Computed values

Hf2Sn [Pnma] was studied in r2SCAN, where its density ρ equals 12.25 g/cm3, its decomposition energy ΔEd (compound minus competing phases) equals 28 meV/atom, its E_coh equals 5.69 eV/atom and its D(EF) equals 0.65 per eV per atom.

Within r2SCAN, Ni6AlTe2 [I4mm] is found to have a density ρ of 8.17 g/cm3, a decomposition energy ΔEd (compound minus competing phases) of 53 meV/atom, an E_coh of 4.26 eV/atom and a D(EF) of 0.52 per eV per atom.

Li8LaMg48Sc7O64 [I4/mmm] was studied in r2SCAN, where its density ρ equals 3.68 g/cm3, its decomposition energy ΔEd (compound minus competing phases) equals 42 meV/atom and its E_coh equals 5.41 eV/atom.

Hf2TiN2 [C2/m] was studied in r2SCAN, where its density ρ equals 11.04 g/cm3, its decomposition energy ΔEd (compound minus competing phases) equals 28 meV/atom, its E_coh equals 7.01 eV/atom and its D(EF) equals 0.37 per eV per atom.

Mo16Ni31Ir [Fmm2] was studied in PBEsol, where its density ρ equals 10.24 g/cm3, its decomposition energy ΔEd (compound minus competing phases) equals 9 meV/atom and its D(EF) equals 0.73 per eV per atom.

Within HSE06, PrTaO4 [P21/c] is found to have a density ρ of 7.95 g/cm3 and a decomposition energy ΔEd (compound minus competing phases) of 13 meV/atom.

Within HSE06, orthorhombic neodymium gallate is found to have a density ρ of 7.53 g/cm3 and a decomposition energy ΔEd (compound minus competing phases) of 21 meV/atom. As measured, it has a density of 7.57 g/cm³ (orthorhombic, single crystal).

Within r2SCAN+rVV10, SiC6As2H18Cl4 [P21/c] is found to have a density ρ of 1.94 g/cm3, a decomposition energy ΔEd (compound minus competing phases) of 63 meV/atom and an E_coh of 3.74 eV/atom.

Y2Si [Pnma] was studied in r2SCAN, where its density ρ equals 4.46 g/cm3, its decomposition energy ΔEd (compound minus competing phases) equals 55 meV/atom, its E_coh equals 4.94 eV/atom and its D(EF) equals 0.37 per eV per atom.

Within r2SCAN, BaSn3O4 [P-62c] is found to have a density ρ of 5.93 g/cm3, a decomposition energy ΔEd (compound minus competing phases) of 33 meV/atom and an E_coh of 4.75 eV/atom.

Ca2CoOsSi2 [P-4m2] was studied in r2SCAN, where its density ρ equals 5.56 g/cm3, its decomposition energy ΔEd (compound minus competing phases) equals -6 meV/atom, its E_coh equals 4.91 eV/atom and its D(EF) equals 0.51 per eV per atom.

Mg2NbN3 [C2/c] was studied in r2SCAN, where its density ρ equals 4.14 g/cm3, its decomposition energy ΔEd (compound minus competing phases) equals -165 meV/atom and its E_coh equals 5.28 eV/atom.

Within r2SCAN+rVV10, ScCdSn [I4/mmm] is found to have a density ρ of 6.78 g/cm3, a decomposition energy ΔEd (compound minus competing phases) of 27 meV/atom, an E_coh of 3.48 eV/atom and a D(EF) of 0.28 per eV per atom.

SiO2 (silica) [I-42d] was studied in r2SCAN+rVV10, where its density ρ equals 2.31 g/cm3, its decomposition energy ΔEd (compound minus competing phases) equals 20 meV/atom and its E_coh equals 6.54 eV/atom. In experiments on SiO2 (amorphous, fused quartz glass), the density is 2.2 g/cm³ (293 K). In experiments on SiO2 (quartz, P3121), the cohesive energy is 446 kcal/mol (298 K).

Ti5Te4 [I4/m] was studied in r2SCAN, where its density ρ equals 5.97 g/cm3, its decomposition energy ΔEd (compound minus competing phases) equals -83 meV/atom, its E_coh equals 4.40 eV/atom and its D(EF) equals 0.52 per eV per atom.

cubic CsSnBr3 [Pm-3m] was studied in r2SCAN+rVV10, where its density ρ equals 4.24 g/cm3, its decomposition energy ΔEd (compound minus competing phases) equals 6 meV/atom and its E_coh equals 3.09 eV/atom.

AgPd2F5 [C2/m] was studied in r2SCAN, where its density ρ equals 6.03 g/cm3, its decomposition energy ΔEd (compound minus competing phases) equals 56 meV/atom and its E_coh equals 3.24 eV/atom.

Within r2SCAN+U, Pb2ZrTiO6 [P4mm] is found to have a density ρ of 7.82 g/cm3 and a decomposition energy ΔEd (compound minus competing phases) of 21 meV/atom.

Within r2SCAN, Ta2Si (ditantalum silicide) [I4/mcm] is found to have a density ρ of 13.48 g/cm3, a decomposition energy ΔEd (compound minus competing phases) of -4 meV/atom, an E_coh of 7.47 eV/atom and a D(EF) of 0.47 per eV per atom. In the lab, Ta2Si (I4/mcm) shows a density of 13.54 g/cm³ (tetragonal, theoretical density).

ZnInON [Pca21] was studied in r2SCAN+rVV10, where its density ρ equals 6.44 g/cm3, its decomposition energy ΔEd (compound minus competing phases) equals 33 meV/atom and its E_coh equals 3.87 eV/atom.

BaPbBi4Nb4O18 [Amm2] was studied in HSE06, where its density ρ equals 7.59 g/cm3 and its decomposition energy ΔEd (compound minus competing phases) equals 5 meV/atom.

Within r2SCANh, Be16InGe15As32 [P-4] is found to have a density ρ of 4.92 g/cm3 and a decomposition energy ΔEd (compound minus competing phases) of 11 meV/atom.

Within r2SCAN+rVV10, CaAg2Bi2 [Cmcm] is found to have a density ρ of 8.98 g/cm3, a decomposition energy ΔEd (compound minus competing phases) of 51 meV/atom, an E_coh of 3.07 eV/atom and a D(EF) of 0.45 per eV per atom.

V5Ge [Cmmm] was studied in r2SCAN, where its density ρ equals 6.80 g/cm3, its decomposition energy ΔEd (compound minus competing phases) equals 49 meV/atom, its E_coh equals 4.76 eV/atom and its D(EF) equals 0.73 per eV per atom.

Within r2SCAN+rVV10, CuNbO3F [P-1] is found to have a density ρ of 5.06 g/cm3, a decomposition energy ΔEd (compound minus competing phases) of 19 meV/atom and an E_coh of 5.71 eV/atom.

Within r2SCAN, Cs2PdAs2 [Cmcm] is found to have a density ρ of 5.04 g/cm3, a decomposition energy ΔEd (compound minus competing phases) of -79 meV/atom and an E_coh of 2.89 eV/atom.

Within r2SCAN, MnN (manganese mononitride) [F-43m] is found to have a density ρ of 5.21 g/cm3, a decomposition energy ΔEd (compound minus competing phases) of 152 meV/atom, an E_coh of 4.44 eV/atom and a D(EF) of 0.69 per eV per atom.

Within r2SCAN, Y4Pt3 [R-3] is found to have a density ρ of 9.55 g/cm3, a decomposition energy ΔEd (compound minus competing phases) of 33 meV/atom, an E_coh of 5.96 eV/atom and a D(EF) of 0.61 per eV per atom.

Within PBEsol, LaPd2Ga [Pnma] is found to have a density ρ of 9.11 g/cm3, a decomposition energy ΔEd (compound minus competing phases) of -23 meV/atom and a D(EF) of 0.45 per eV per atom.

Mn5Ni8Sn3 [Pm-3m] was studied in r2SCAN, where its density ρ equals 8.54 g/cm3, its decomposition energy ΔEd (compound minus competing phases) equals 33 meV/atom, its E_coh equals 4.18 eV/atom and its D(EF) equals 0.67 per eV per atom.

Within r2SCAN+rVV10, Pr3Si2O7Cl3 [P21] is found to have a density ρ of 4.87 g/cm3 and a decomposition energy ΔEd (compound minus competing phases) of -3 meV/atom.

ThIrSn [P-62m] was studied in r2SCAN, where its density ρ equals 13.24 g/cm3, its decomposition energy ΔEd (compound minus competing phases) equals -132 meV/atom, its E_coh equals 6.41 eV/atom and its D(EF) equals 0.22 per eV per atom.